Computed values

With r²SCAN+rVV10, we obtain for GdYAsI2 [P3m1] a magnitude of m_s(Gd) with SOC of 7.04 μB.